Task: estimate the PBE result for CoFe2O4 [Fd-3m, No. 227].
Answer: net magnetization 0.71 μB/atom
In the lab, it shows a saturation moment per atom of 0.529 μB (spinel).

Task: estimate the PBEsol result for MnFePtNi5 [P4/mmm, No. 123] (-1% biaxial strain in the (100) plane).
Answer: net magnetization 1.21 μB/atom

Task: estimate the PBE result for FeCoSn2 [P2/m, No. 10].
Answer: net magnetization 0.39 μB/atom

Q: What does r2SCAN give for EuH2 [Fm-3m, No. 225]?
A: The net magnetization is 2.32 μB/atom.

Task: estimate the PBE result for BaPbFeBiO6 [F-43m, No. 216] (spins alternating (111) planes).
Answer: net magnetization 0.00 μB/atom

Q: What does PBE give for Co2Si [I4/mmm, No. 139] (on the lattice of Pt2Si)?
A: The net magnetization is 0.50 μB/atom.

Q: What does PBE give for Ca2FeVO6 [P4/mmm, No. 123]?
A: The net magnetization is 0.29 μB/atom.

Q: What does PBE give for Mn3PtTe4 [C2/m] (spins ferromagnetic)?
A: The net magnetization is 1.28 μB/atom.

Task: estimate the HSEsol result for VNbO4 [Cmmm, No. 65] (+3% biaxial strain in the (001) plane).
Answer: net magnetization 0.33 μB/atom

Q: What does vdW-DF2 give for Sr3Ni2O5 [Immm, No. 71] (-2.4% biaxial strain in the (100) plane)?
A: The net magnetization is 0.08 μB/atom.

Q: What does r2SCAN give for HfTiV2O8 [P2, No. 3] (at 1.5 GPa)?
A: The net magnetization is 0.17 μB/atom.

Q: What does r2SCAN give for Rh3MnO6 [Cmmm]?
A: The net magnetization is 0.45 μB/atom.